Calculated properties

ordered HgTe$_{0.25}$Se$_{0.75}$ (P$\bar{4}$3m) / SevenNet-l3i5 (machine-learned potential) / transverse speed of sound in a polycrystal 1.262 km/s / elastic Debye temperature 132.8 K
NaLaNi2O4 (Amm2), (010) surface, 7.3 Å film / PBE / spin polarisation near the Fermi level -25.02 %